hexagonal Co3LuB2 (P6/mmm, no. 191); r2SCAN; largest atomic moment 0.57 μB; magnetisation 0.05 T; size of the spin polarisation at Fermi level 6 %; lead of parallel spins over the best other order -9 meV per magnetic atom